1. MgLa4Zn (P4/mmm): WC density of states N(E) averaged over approximately E_F ± 0.2 eV 1.393 states/eV per atom
2. Ca2Al3GaTe8 (Pm): PBEsol volume per atom 30.4 A^3/atom
3. CaPdGa2Ge (I4mm): r2SCAN volume per atom 19.1 A^3/atom
4. InGaS2 (I4/mcm): PET-OMAD-S (machine-learned potential) arithmetic mean of the Voigt and Reuss shear moduli 25.15 GPa, polycrystalline Young's modulus (Hill) 61.43 GPa, elastic modulus C11 69.60 GPa, elastic modulus C12 25.51 GPa, elastic modulus C13 7.81 GPa, elastic modulus C33 111.3 GPa
5. AgPbSeF (P4/nmm): N12 volume per atom 19.7 A^3/atom
6. ZnNi2Sb (Fm-3m): PBEsol+DMFT largest paramagnetic-state d-shell local moment at long times 0.026 μB, maximum equal-time d-shell moment 0.890 μB, mass enhancement factor 1.190
7. NiAu2CuSn2 (Immm): PET-OMat-S (machine-learned potential) lowest ω_opt(Γ) (< 0 if imaginary) 47.50 cm⁻¹
8. BaRhZn2 (R-3m): HSE06 density of states N(E) averaged over approximately E_F ± 0.2 eV 0.339 states/eV per atom, arithmetic mean of the Voigt and Reuss shear moduli 15.16 GPa, polycrystalline Young's modulus (Hill) 41.65 GPa, elastic modulus C11 119.1 GPa, elastic modulus C12 58.85 GPa, elastic modulus C13 20.20 GPa
9. MgZnGe2As4 (I-4): PBEsol Debye temperature Θ_D from the average sound velocity 295.6 K
10. KRb3F8 (Immm): r2SCAN (remark: doubtful: the average over energy may be far from the value at the Fermi level itself, and can even change the other way) density of states N(E) averaged over approximately E_F ± 0.4 eV 0.874 states/eV per atom
11. Ti3Pd3GeSi2 (P-62m): LDA density of states N(E) averaged over approximately E_F ± 0.2 eV 0.569 states/eV per atom
12. Al3B3As4Sb2 (P3m1), +1.5% biaxial strain in the (0001) plane: SevenNet-l3i5+D3(BJ) (machine-learned potential) (remark: without LO-TO splitting) highest optical phonon frequency at Γ 698 cm⁻¹
13. K2Be2PAs (P-6m2): DD-RSH-CAM calculated minimum direct band gap 1.952 eV
14. BiScO3 (R3c): PBEsol calculated minimum direct band gap 3.160 eV
15. Mg2Al2S2Se3 (P-3m1): PBEsol+D4+SOC calculated electronic band gap 1.37 eV
16. Ag2GaSn (P4/mmm): PBEsol elastic modulus C44 -5.29 GPa, Drude ħω_p (rms average over x, y and z) 8.793 eV, ω_p (basal plane) 9.034 eV, unscreened plasma frequency along c 8.290 eV, ρ_0λ averaged over transport directions 8.550 10⁻¹⁶ Ω m², bulk resistivity × MFP, basal plane 8.044 10⁻¹⁶ Ω m²